r²SCAN+D3(BJ) predicts that Si2Sb2TeSe5 [P1] (at 3 GPa) has a d_max from Sb to its first coordination shell of 3.003 Å and a (V − V0)/V0 of -8.342 %.

MACE-MPA-0 (machine-learned potential) predicts that Pb₂SSe₃Sn₂ [Pmm2] (remark: without LO-TO splitting) has an ω_max(Γ) of 183 1/cm.

LDA predicts that MnNiRhTa [I4̄m2] has an average DOS within approximately ±0.4 eV of the Fermi level of 0.902 states/eV per atom and a largest local magnetic moment (spin contribution) of 1.974 μ_B.

vdW-DF3-opt2 gives hexagonal BN (+1.5% shear strain between [1-100] and [0001]) an energy relative to the unstrained structure of 0.037 meV per atom and a shear component of the stress tensor of 0.088 GPa.

optB88-vdW gives CoSi₂ [I4/mcm] (at 6 GPa) (remark: without LO-TO splitting) an ω_max(Γ) of 433 1/cm.

TM predicts that GeSi [I4/mmm] has a volume of 16.9 Å^3/atom.

r²SCAN-L gives Al₇Cu [P4/mmm] (on the lattice of AgAl7) (remark: doubtful) an average DOS within approximately ±0.2 eV of the Fermi level of 0.363 states/eV per atom.

r²SCAN gives MoNbW₈ [P1̄] a volume of 16.1 Å^3/atom.

r²SCAN predicts that BaNa₂P₂ [I4/mmm] has a CBM effective mass of 0.42 m_e.

GGA-PBEsol gives Ag₂F₆GaHg [C2/m] an average DOS within approximately ±0.2 eV of the Fermi level of 0.233 states/eV per atom.

MACE-MPA-0 (machine-learned potential) predicts that Br₅Cs₃RbTl [P1] has a transverse acoustic velocity vT in polycrystalline form of 1.161 km/s and a θD from elastic constants of 107.1 K.

PET-OMat-S (machine-learned potential) predicts that BaAlIn2Ge [Imm2] has a bulk modulus K of 39 GPa.

GGA-PBEsol gives CsTiO6Cl [P312] (+1.2% biaxial strain in the (0001) plane) (remark: doubtful) an εs of 16.4.

r²SCAN gives Ti2Ru3IrAl2 [P4/mmm] an average DOS within approximately ±0.2 eV of the Fermi level of 0.281 states/eV per atom.

GGA-PBEsol gives MgS₂SeZn₂ [P3m1] (+0.5% biaxial strain in the (0001) plane) a strain component in the direction normal to (0001) of -0.356 %.

GGA-PBEsol predicts that BO₃Tl₃ [P6₃/m] (remark: without LO-TO splitting) has an ω_max(Γ) of 1200 1/cm.

GGA-PBEsol gives O₁₆Sn₃Zr₅ [P1] a polycrystalline shear modulus in the Voigt-Reuss-Hill approximation of 95.95 GPa, an aggregate Young's modulus Y (VRH) of 250.2 GPa, a frequency of the highest optical mode at Γ in the computed cell of 747.7 1/cm, a ZrO₂–SnO₂ mixing energy (Pbca endmembers as reference) of 14.38 meV per atom, a Poisson's ratio (Voigt–Reuss–Hill average) of 0.304 and a longitudinal acoustic velocity (polycrystalline average) of 7.157 km/s.

GGA-PBEsol predicts that Au₂O₂Sr [I4₁/amd] has a hole effective mass mh* harmonically averaged over directions of 0.268 m_e.

rev-vdW-DF2+SOC gives Ge₂MnTe₄ [C2/m] a magnetization M of 0.51 μ_B/atom.

r²SCAN+rVV10 predicts that TiAg5 [P4/mmm] (remark: doubtful: it includes the strain energy of another functional's geometry) has a ΔEf of 0.04 eV atom⁻¹.

GGA-PBEsol predicts that AlBa₂NbO₆ [Fm3̄m] (+1.2% uniaxial strain along [111]) has a theoretical minimum direct band gap of 3.045 eV.

HSE predicts that Ag₂GaInSeTe₃ [P1] (at 4 GPa) has a lowest optical phonon frequency at Γ (imaginary shown as negative) of 17.40 1/cm.

LDA predicts that AsB₅N₃P [Imm2] (remark: doubtful) has a hole effective mass mh* harmonically averaged over directions of 0.287 m_e.

TASK gives AgAlSe₃SiTe [P1] a CBM effective mass of 0.77 m_e.